Simulation summary

1. ordered AlP₀.₅As₀.₅ [R3m, #160]: GFN1-xTB (tight binding) Voigt–Reuss–Hill shear modulus 33.58 GPa, Young's modulus E in the Hill approximation 86.63 GPa, total-energy difference E − E_Cm -3.45 meV per atom, ν (Hill average) 0.290, Vickers hardness HV from an empirical formula 5.071 GPa, polycrystalline P-wave velocity 6.056 km/s
2. TiVO₄ [I4̄m2, #119], Pmn2₁ symmetry before optimization: PBEsol Voigt–Reuss–Hill shear modulus 46.25 GPa, Young's modulus E in the Hill approximation 127.9 GPa, frequency of the highest optical mode at Γ in the computed cell 617.0 cm⁻¹, maximum spin magnetic moment on a single atom 0.730 μB, total-energy difference E − E_P4̄21m 14.12 meV per atom, ν (Hill average) 0.383
3. BaSrTa₂O₆ [P4/mmm, #123]: PBEsol Voigt–Reuss–Hill shear modulus 92.37 GPa, Young's modulus E in the Hill approximation 239.7 GPa, second-order elastic constant C11 403.6 GPa, second-order elastic constant C12 93.29 GPa, second-order elastic constant C13 95.68 GPa, second-order elastic constant C33 400.4 GPa
4. ordered Mg₀.₂₅Zn₀.₇₅S [P3m1, #156], at the lattice parameters of CdZn₃S₄: PET-MAD-S 1.6+D3(BJ) (machine-learned potential) Voigt–Reuss–Hill shear modulus 29.19 GPa, Young's modulus E in the Hill approximation 76.07 GPa, second-order elastic constant C11 106.2 GPa, second-order elastic constant C12 47.33 GPa, second-order elastic constant C13 36.69 GPa, second-order elastic constant C33 126.0 GPa
5. Cs3Bi [Fm-3m]: PBE Voigt–Reuss–Hill shear modulus 3.90 GPa, Young's modulus E in the Hill approximation 10.12 GPa, second-order elastic constant C11 10.12 GPa, second-order elastic constant C12 7.46 GPa, second-order elastic constant C44 7.71 GPa
6. Pb₂AlNbO₆ [Amm2, #38]: MACE-MPA-0 (machine-learned potential) Voigt–Reuss–Hill shear modulus 43.76 GPa, Young's modulus E in the Hill approximation 115.9 GPa
7. ordered SnS₀.₅Se₀.₅ [Pmc2₁, #26]: LDA Voigt–Reuss–Hill shear modulus 24.75 GPa, Young's modulus E in the Hill approximation 61.81 GPa, ν (Hill average) 0.248
8. CaZrC₄ [P2/m, #10], P1̄-ordered, unlike-pair fraction 67%: PET-OMat-S (machine-learned potential) (remark: doubtful) Voigt–Reuss–Hill shear modulus 41.72 GPa, Young's modulus E in the Hill approximation 110.7 GPa, frequency of the highest optical mode at Γ in the computed cell 1735 cm⁻¹, energy difference ΔE with respect to the C2/m ordered configuration 89.69 meV per atom, ν (Hill average) 0.327, polycrystalline P-wave velocity 6.480 km/s
9. WCrO₆ [P4/mbm, #127]: PET-OMAD-S (machine-learned potential) Voigt–Reuss–Hill shear modulus 97.53 GPa, Young's modulus E in the Hill approximation 245.2 GPa, second-order elastic constant C11 274.4 GPa, second-order elastic constant C12 130.0 GPa, second-order elastic constant C13 40.58 GPa, second-order elastic constant C33 574.7 GPa
10. Mg₂HfGeO₆ [R3, #146]: SevenNet-0 (machine-learned potential) Voigt–Reuss–Hill shear modulus 72.61 GPa, Young's modulus E in the Hill approximation 187.0 GPa, second-order elastic constant C11 280.9 GPa, second-order elastic constant C12 124.6 GPa, second-order elastic constant C13 79.08 GPa, second-order elastic constant C33 215.6 GPa
11. TiSiO₄ [F4̄3m, #216]: PBE Voigt–Reuss–Hill shear modulus 25.85 GPa, Young's modulus E in the Hill approximation 71.97 GPa, second-order elastic constant C11 133.8 GPa, second-order elastic constant C12 99.76 GPa, second-order elastic constant C44 34.24 GPa
12. ordered Ta₀.₂₅Nb₀.₇₅O₂ [C2/m, #12]: MACE-MPA-0 (machine-learned potential) Voigt–Reuss–Hill shear modulus 71.82 GPa, Young's modulus E in the Hill approximation 195.1 GPa, ν (Hill average) 0.358, polycrystalline P-wave velocity 6.979 km/s, transverse elastic wave velocity in the polycrystal 3.280 km/s, θD^el 477.7 K
13. SiC [P3m1, #156]: Tersoff (force field) Voigt–Reuss–Hill shear modulus 190.5 GPa, Young's modulus E in the Hill approximation 452.3 GPa, total-energy difference E − E_P63mc 0.00 meV per atom [experiment: SiC (phase not stated): shear modulus 192 GPa (ceramic, armour-grade tile, density 3.154 g/cm3, ultrasonic); SiC (α, P63mc): Young's modulus 483 GPa]
14. BaB₆ [Pm3̄m, #221]: AM05 Voigt–Reuss–Hill shear modulus 133.4 GPa, Young's modulus E in the Hill approximation 308.4 GPa, second-order elastic constant C11 396.4 GPa, second-order elastic constant C12 25.83 GPa, second-order elastic constant C44 106.9 GPa, ν (Hill average) 0.156 [experiment: Young's modulus 385 GPa (CaB6 type)]
15. Pd₃Ta [I4/mmm, #139], at the lattice parameters of Pd₃Cu: MACE-MPA-0 (machine-learned potential) Voigt–Reuss–Hill shear modulus 118.5 GPa, Young's modulus E in the Hill approximation 315.9 GPa, second-order elastic constant C11 412.1 GPa, second-order elastic constant C12 288.9 GPa, second-order elastic constant C13 250.8 GPa, second-order elastic constant C33 419.7 GPa
16. Li4SiO4 [Cmcm]: rigid-ion Morse (force field) Voigt–Reuss–Hill shear modulus 44.24 GPa, Young's modulus E in the Hill approximation 118.2 GPa, ν (Hill average) 0.336, polycrystalline P-wave velocity 8.644 km/s, transverse elastic wave velocity in the polycrystal 4.297 km/s, θD^el 684.4 K [experiment: Li4SiO4 (P21/m): Young's modulus 138 GPa (ceramic), Poisson's ratio 0.24 (polycrystal, 293 K, 10% porosity)]
17. TiWC₂ [P4/mmm, #123]: SevenNet-0 (machine-learned potential) Voigt–Reuss–Hill shear modulus 92.71 GPa, Young's modulus E in the Hill approximation 255.1 GPa, second-order elastic constant C11 420.1 GPa, second-order elastic constant C12 290.9 GPa, second-order elastic constant C13 237.4 GPa, second-order elastic constant C33 784.0 GPa
18. PbSi₂C₃ [P3m1, #156]: PBEsol Voigt–Reuss–Hill shear modulus 115.9 GPa, Young's modulus E in the Hill approximation 282.8 GPa, second-order elastic constant C11 341.4 GPa, second-order elastic constant C12 85.52 GPa, second-order elastic constant C13 63.59 GPa
19. Ga2AlN3 [P3m1]: PBE Voigt–Reuss–Hill shear modulus 107.6 GPa, Young's modulus E in the Hill approximation 269.1 GPa, second-order elastic constant C11 356.4 GPa, second-order elastic constant C12 107.6 GPa, second-order elastic constant C13 76.09 GPa
20. SnGe7Si4 [Cm]: MACE-MPA-0 (machine-learned potential) Voigt–Reuss–Hill shear modulus 39.91 GPa, Young's modulus E in the Hill approximation 101.3 GPa
21. MgZnAl₄O₈ [F4̄3m, #216]: PBEsol Voigt–Reuss–Hill shear modulus 100.6 GPa, Young's modulus E in the Hill approximation 257.9 GPa, second-order elastic constant C11 280.3 GPa, second-order elastic constant C12 155.7 GPa, second-order elastic constant C44 138.7 GPa
22. MgCoGeO4 [Imma]: rigid-ion Morse (force field) Voigt–Reuss–Hill shear modulus 72.52 GPa, Young's modulus E in the Hill approximation 188.8 GPa
23. Li₂ZrWO₆ [P4/m, #83]: PBEsol Voigt–Reuss–Hill shear modulus 84.84 GPa, Young's modulus E in the Hill approximation 212.4 GPa, second-order elastic constant C11 215.6 GPa, second-order elastic constant C12 110.6 GPa, second-order elastic constant C13 49.14 GPa
24. ordered ZnS₀.₅Se₀.₅ [R3̄m, #166]: SevenNet-0 (machine-learned potential) Voigt–Reuss–Hill shear modulus 29.38 GPa, Young's modulus E in the Hill approximation 78.78 GPa, second-order elastic constant C11 131.5 GPa, second-order elastic constant C12 63.71 GPa, second-order elastic constant C13 53.08 GPa, second-order elastic constant C33 138.9 GPa